1. underdense amorphous InGaZnO$_{4}$ of density 4.75 g/cm³, O atom (bonded to 1 In and 2 Zn; 2.85 Å from the defect) at an O vacancy holding two H (charge 0; as two H on metals; the missing O was bonded to 1 Ga and 2 Zn; nearest metals Ga at 1.8 Å, Zn at 2.0 Å, Zn at 2.8 Å, In at 2.9 Å and Ga at 3.7 Å): DFT (r2SCAN) (remark: such values missed their lab check; a learned potential made the glass) electric quadrupole coupling constant C_Q of the O-17 nucleus 5.56 MHz, EFG tensor asymmetry 0.40